First-principles data

Formula & System & Method & Remark & Thermochemical threshold at 0 K [eV] \\
\hline
ionizing collision of an electron with a free IrO2I2 molecule producing IrO2I + I⁺ + 2e & - & CCSD(T)//ωB97X-D3(BJ) & not checked against measurements; some of this molecule's thresholds have a large triples correction; includes a large, rough spin-orbit shift & 10.59 \\
gas-phase dissociative ionization e⁻ + Hf(OMe)4(AsH3) → Hf(OMe)4⁺ + AsH3 + 2 e⁻ & - & B2GP-PLYP-D3(BJ)//ωB97X-D3(BJ) & not checked against measurements & 9.34 \\
the gas-phase ion-pair formation e⁻ + HfF2(NMe2) → HfF2⁺ + NMe2⁻ + e⁻ & - & B2GP-PLYP-D3(BJ)//ωB97X-D3(BJ) & not checked against measurements & 11.24 \\
electron-induced dipolar dissociation of gaseous TiCl3(OSiH3) into Cl⁻ and TiCl2(OSiH3)⁺ & - & PBE0-D3(BJ)//ωB97X-D3(BJ) & not checked against measurements & 8.70 \\
gas-phase dissociative ionization e⁻ + AlMe2(CH2tBu) → AlMe2 + CH2tBu⁺ (rearranged) + 2 e⁻ & - & r²SCAN-D4//ωB97X-D3(BJ) & not checked against measurements & 9.55 \\
gas-phase dissociative ionization e⁻ + nBuNH2 → nPr + CH2NH2⁺ + 2 e⁻ & parent molecule: butylamine & CCSD(T)//ωB97X-D3(BJ) & - & 9.69 \\
electron-attachment-induced cleavage of vapor-phase CF3CH2OCF2CHF2 into neutral CHF2CFOCH2CF3 and the atomic fluorine anion & parent molecule: 1,1,2,2-tetrafluoroethyl 2,2,2-trifluoroethyl ether & B2GP-PLYP-D3(BJ)//ωB97X-D3(BJ) & not checked against measurements & 1.77 \\
the gas-phase dissociative electron attachment e⁻ + Mo(NtBu)H2 → MoH2⁻ + NtBu & - & CCSD(T)//ωB97X-D3(BJ) & not checked against measurements; some of this molecule's thresholds have a large triples correction & 3.68 \\
gas-phase ion-pair formation e⁻ + Ru(CO)(CNMe) → Ru(CO)⁺ + CNMe⁻ (as loosely held pieces) + e⁻ & CNMe: methyl isocyanide & B2GP-PLYP-D3(BJ)//ωB97X-D3(BJ) & not checked against measurements; a ground state's spin is unsure & 10.02 \\
gas-phase ion-pair formation e⁻ + Hf(MeCp)Me(OMe) → HfMe(OMe)⁺ + MeCp⁻ + e⁻ & - & PBE0-D3(BJ)//ωB97X-D3(BJ) & not checked against measurements & 8.91 \\
electron-attachment-induced cleavage of vapor-phase AsH2(NH2) into neutral AsH(NH2) and the atomic hydrogen anion & - & ωB97M-V//ωB97X-D3(BJ) & not checked against measurements & 2.10 \\
the gas-phase dissociative electron attachment e⁻ + AlOCl2 → AlCl2⁻ + O & - & PBE0-D3(BJ)//ωB97X-D3(BJ) & not checked against measurements & 2.19 \\
ionizing collision of an electron with a free CoF(OH) molecule producing Co(OH) + F⁺ + 2e & - & CCSD(T)//ωB97X-D3(BJ) & not checked against measurements & 22.82 \\
the gas-phase dissociative electron attachment e⁻ + Ru(C2H4)(CO)3 → Ru(C2H4)(CO)2⁻ + CO & - & ωB97M-V//ωB97X-D3(BJ) & not checked against measurements & -0.05 \\
gas-phase EI fragmentation IrO2Cl + e⁻ → [IrO2]⁺ + Cl + 2e⁻ & - & B2GP-PLYP-D3(BJ)//ωB97X-D3(BJ) & not checked against measurements & 13.75 \\
electron-induced dipolar dissociation of gaseous ZrF2(OH) into F⁻ and ZrF(OH)⁺ & - & r²SCAN-D4//ωB97X-D3(BJ) & not checked against measurements & 10.28 \\
electron-induced dipolar dissociation of gaseous CHBrI2 into H⁻ and CBrI2⁺ & - & ωB97M-V//ωB97X-D3(BJ) & not checked against measurements & 10.76 \\
gas-phase dissociative electron attachment e⁻ + Me2C=CH2 → CH3C(CH)CH3⁻ + H & parent molecule: isobutene & r²SCAN-D4//ωB97X-D3(BJ) & not checked against measurements & 4.03 \\
ionizing collision of an electron with a free SiCl2(NH2)2 molecule producing SiCl(NH2)2 + Cl⁺ + 2e & - & r²SCAN-D4//ωB97X-D3(BJ) & not checked against measurements & 17.84 \\
gas-phase dissociative ionization e⁻ + MoCp2(OMe) → MoCp2 + OCH3⁺ (rearranged) + 2 e⁻ & - & ωB97M-V//ωB97X-D3(BJ) & not checked against measurements & 9.82 \\
gas-phase dissociative electron attachment e⁻ + SnMe(OH) → SnMe⁻ + OH & - & CCSD(T)//ωB97X-D3(BJ) & not checked against measurements & 3.05 \\
ionizing collision of an electron with a free IrH2Cl2 molecule producing IrH2Cl + Cl⁺ + 2e & - & PBE0-D3(BJ)//ωB97X-D3(BJ) & not checked against measurements & 16.50 \\
the gas-phase dissociative ionization e⁻ + Al(SiMe3)Cl → Al(SiMe3)⁺ + Cl + 2 e⁻ & - & CCSD(T)//ωB97X-D3(BJ) & not checked against measurements & 10.60 \\
gas-phase dissociative ionization e⁻ + SnMe3(SiMe3) → SnMe3 + SiMe3⁺ + 2 e⁻ & - & PBE0-D3(BJ)//ωB97X-D3(BJ) & not checked against measurements & 9.10 \\